DFT results

B3LYP-D4/C-PCM run on Si-Si bond of the silicon cluster model SiH₃-SiH₃ undergoing oxidation by HO₂⁻ in aqueous solution, microsolvated by 6 additional H2O, c(etchant) = 1 mol/L, oxidation in multiple steps (remark: this method missed its lab check) finished: G(top) − G(bottom) at 25 °C for the two points that set the ωB97M-V barrier = 66.8 kJ/mol
B3LYP-D4/C-PCM run on HF₂⁻ cleavage of Si-C in Si(OH)₃-C₆H₅(aq), a cluster model of a low-κ film as made or after plasma, 3 additional explicit water molecules, 1 M etchant, associative mechanism (remark: this method missed its lab check) finished: G(top) − G(bottom) at 25 °C for the two points that set the ωB97M-V barrier = 144.1 kJ/mol
B3LYP-D4/C-PCM run on Si–O bond cleavage by HF in the low-k organosilicate cluster model Si(CH₃)(OH)₂-OSiH₃ in aqueous solution, 4 additional explicit water molecules, 1 M etchant, associative mechanism (remark: this method missed its lab check) finished: G(top) − G(bottom) at 25 °C for the two points that set the ωB97M-V barrier = 71.6 kJ/mol
B3LYP-D4/C-PCM run on oxidation by aqueous H₂SO₅ of the Si-Si bond at a (100)-like SiH₂-Si edge site of the H-terminated Si10 cage model of silicon, extra explicit H2O: 3, etchant: 1 M and preassociated, oxidation: single-step (remark: this method missed its lab check) finished: G(top) − G(bottom) at 25 °C for the two points that set the ωB97M-V barrier = 133.0 kJ/mol
B3LYP-D4/C-PCM run on aqueous oxidation of the Ge-Ge bond of GeH3-GeH3 (a cluster model of germanium) by H2O2 with HCl, extra explicit H2O: 3, etchant: 1 M and preassociated, oxidation: single-step (remark: this method missed its lab check; ωB97M-V's barriers for Ge and SiGe are far above those from measured etch rates) finished: G(top) − G(bottom) at 25 °C for the two points that set the ωB97M-V barrier = 126.4 kJ/mol
B3LYP-D4/C-PCM run on breaking of the In-As bond in a cluster model of InAs, In(OH)₂(H₂O)-AsH₂, on reaction with HF in the aqueous phase, plus 2 explicit H2O, etchant conc. 1 M, route beginning with attachment of the incoming group to the metal (remark: this method missed its lab check; the metal has fewer neighbors than in many solids, so may react far more easily than its film; the metal may hold too few waters; ωB97M-V's barriers on metals are below measured ones) finished: G(top) − G(bottom) at 25 °C for the two points that set the ωB97M-V barrier = 99.9 kJ/mol
B3LYP-D4/C-PCM run on aqueous-phase attack of the H₂PO₄⁻ ion that cleaves the Si–N bond of Si(NH₂)₂(OH)-N(SiH₃)₂ (a cluster representing silicon nitride), 3 additional explicit water molecules, 1 M etchant, associative mechanism (remark: this method missed its lab check; ωB97M-V's Si-N barriers are far below those from measured etch rates) finished: G(top) − G(bottom) at 25 °C for the two points that set the ωB97M-V barrier = 29.1 kJ/mol
B3LYP-D4/C-PCM run on F⁻ attack on an Y(OH)₂(H₂O)-OY(OH)₂(H₂O) cluster representing Y₂O₃ with Y–O bond rupture in aqueous medium, plus 3 explicit H2O, etchant conc. 1 M, route beginning with attachment of the incoming group to the metal (remark: this method missed its lab check; rough, as its top isn't a saddle; the metal has fewer neighbors than in many solids, so may react far more easily than its film; the metal may hold too few waters; ωB97M-V's barriers on metals are below measured ones; forms with a further bridge, which can be much lower, were left out) finished: G(top) − G(bottom) at 25 °C for the two points that set the ωB97M-V barrier = 27.7 kJ/mol
B3LYP-D4/C-PCM run on aqueous oxidation of the Si-Si bond of SiH2-SiH2 in the ring SiH2(SiH2)5 (a cluster model of amorphous silicon) by H2O2, microsolvated by 3 additional H2O, c(etchant) = 1 mol/L, oxidation in multiple steps (remark: this method missed its lab check) finished: G(top) − G(bottom) at 25 °C for the two points that set the ωB97M-V barrier = 131.2 kJ/mol
B3LYP-D4/C-PCM run on breaking of the Sn-O bond in a cluster model of SnO₂, Sn(OH)₃-OSn(OH)₃, on reaction with H₃PO₄ in the aqueous phase, without additional explicit water molecules, etchant 1 mol L⁻¹, route in which the metal binds the incoming group first (remark: this method missed its lab check; the metal has fewer neighbors than in many solids, so may react far more easily than its film; the metal may hold too few waters; ωB97M-V's barriers on metals are below measured ones; forms with a further bridge, which can be much lower, were left out) finished: G(top) − G(bottom) at 25 °C for the two points that set the ωB97M-V barrier = 43.3 kJ/mol
B3LYP-D4/C-PCM run on the aqueous cleavage of the Si-O bond of Si(CF3)(OH)2-OSiH3 (a cluster model of a low-k film or a silane's monolayer) by H3PO4, 3 further explicit waters, etchant at 1 mol/L, associative path (remark: this method missed its lab check) finished: G(top) − G(bottom) at 25 °C for the two points that set the ωB97M-V barrier = 49.2 kJ/mol
B3LYP-D4/C-PCM run on the aqueous cleavage of the Ge-O bond of Ge(OH)3-OH by acid hydrolysis with H3O⁺, 3 further explicit waters, etchant at 1 mol/L, associative path (remark: this method missed its lab check; probably too high, as the hydronium must stay beside the bond) finished: G(top) − G(bottom) at 25 °C for the two points that set the ωB97M-V barrier = 44.8 kJ/mol
B3LYP-D4/C-PCM run on H₃PO₄-assisted hydrolysis of the Si–Si bond in the silicon cluster model SiH₂F-SiH₃ in aqueous solution, 3 additional explicit water molecules, 1 M etchant, associative mechanism (remark: this method missed its lab check; the vibrations don't confirm a saddle) finished: G(top) − G(bottom) at 25 °C for the two points that set the ωB97M-V barrier = 117.5 kJ/mol
B3LYP-D4/C-PCM run on aqueous cleavage of the Si-O bond of SiF-O at a corner of the prism Si6O9, on the edge between its two triangles, whose other corners bear H (a cluster model of SiO2) by water, associative pathway in pure water, 3 extra explicit H2O (remark: this method missed its lab check) finished: G(top) − G(bottom) at 25 °C for the two points that set the ωB97M-V barrier = 54.9 kJ/mol
B3LYP-D4/C-PCM run on SiH(SiH₃)(OH)-SiH₃ + HF₂⁻ + NH₄⁺ (aqueous Si–Si cleavage, Si cluster model), 3 additional explicit water molecules, 1 M preassociated etchant, associative pathway (remark: this method missed its lab check) finished: G(top) − G(bottom) at 25 °C for the two points that set the ωB97M-V barrier = 94.1 kJ/mol
B3LYP-D4/C-PCM run on aqueous-phase reaction in which H₂O₂ oxidizes the Ge-H bond of a Ge(SiH₃)₂(OH)-H cluster used to model SiGe, microsolvated by 3 additional H2O, c(etchant) = 1 mol/L, oxidation in multiple steps (remark: this method missed its lab check; ωB97M-V's barriers for Ge and SiGe are far above those from measured etch rates) finished: G(top) − G(bottom) at 25 °C for the two points that set the ωB97M-V barrier = 139.3 kJ/mol
B3LYP-D4/C-PCM run on rupture of the silicon–oxygen bond of the low-k organosilicate model compound Si(CH₃)(OH)₂-OSiH₃ by the OH⁻ anion in an aqueous medium, 6 additional explicit water molecules, 1 M etchant, associative mechanism (remark: this method missed its lab check) finished: G(top) − G(bottom) at 25 °C for the two points that set the ωB97M-V barrier = 76.3 kJ/mol